DFT results

Calculations on nitrogen substituting for oxygen in amorphous InGaZnO4 with a low density of 4.75 g/cm³ (O site originally coordinated by two Ga at 1.83 and 1.85 Å and one Zn at 1.90 Å) with DD-PBE0 (remark: a learned potential made the glass; not checked against measurements, and a related check on crystals missed; a single hole may be bound too weakly; one site in one model; includes a lasting rearrangement of the glass) yield a donor ionization energy (+/0) of 2.16 eV and an ε(+/0) − Ev of 1.98 eV.